r²SCAN predicts that the (103) twin boundary in monoclinic HfO₂ (remark: not checked against measurements; a lower structure may exist; may depend on the cell's size) has an interfacial work of separation of 2.19 J/m2. RPBE predicts that the (301)[010] symmetric tilt grain boundary in θ-CuAl2 (remark: not checked against measurements) has an interfacial work of separation of 1.86 J/m2. r²SCAN gives the coincidence interface of Al-terminated θ-CuAl2(001) with Ti(0001) (3:15 lattice match, 15° rotation, strains of 0.1% and -3.6% in Ti) (remark: this method missed its lab check; an idealized interface; the partner is strained, as a thick film wouldn't be; the partner has distorted; the interface was relaxed in a higher electronic state; its electronic or magnetic state is unsure) a work of separation, with each side retaining its own interfacial atoms of 3.29 J/m2. RPBE predicts that the Σ3 [11̄0] (111̄)/(1̄1̄5) ATGB in rocksalt TiN (remark: not checked against measurements; a lower structure may exist) has an interfacial work of separation of 1.93 J/m2. r²SCAN gives the Σ57 (227)[1-10] symmetric tilt grain boundary in fcc Cu (remark: not checked against measurements; a lower structure may exist) an interfacial work of separation of 3.12 J/m2. r²SCAN gives an interlayer of hydrogen (8.2 atoms/nm²) sandwiched between Si-terminated (111) surfaces of fluorite-structure CoSi₂ (bottom-to-top order, close-packed directions parallel, both leads aligned) (remark: this method missed its lab check; an idealized interface) a work of separation for the easiest cleavage plane of 2.38 J/m2. PBEsol predicts that the (401) TB in β-Ga₂O₃ (remark: not checked against measurements) has an interfacial work of separation of 1.38 J/m2. PBEsol predicts that the Σ17 (410)[001] symmetric tilt grain boundary in L12 Al3Sc (remark: not checked against measurements) has an interfacial work of separation of 2.39 J/m2.